DFT results

| compound | symmetry | case | theory | result |
|---|---|---|---|---|
| Re4S5Se3 | Pm | -4.5% biaxial strain in the (001) plane, other dimensions held | PBE+D3(BJ) | N(E) within ~0.4 eV of EF 0.300 states/eV per atom; strain energy Es 63.38 meV per atom; average in-plane stress (σxx + σyy)/2 (tensile > 0) -12.86 GPa |
| rhombohedral Ti8C5 | R-3m | -2.25% isotropic strain within the (0001) plane | GFN1-xTB (tight binding) | V/N 11.6 Å^3/atom |